We ran HSE06 on SnGeS4 in Pc (remark: doubtful: it includes the strain energy of another functional's geometry) and found that its energy of mixing from SnS2 and GeS2 in the Pna21 structure is -5.073 meV/atom.